Simulation summary

crystal & symmetry & method & mean electron effective mass [electron masses] \\
\hline
ZnCd3Te3S & Cm & MS1 & 0.09 \\
MgZnNa2F6 & Fm-3m, #225 & r²SCAN & 0.54 \\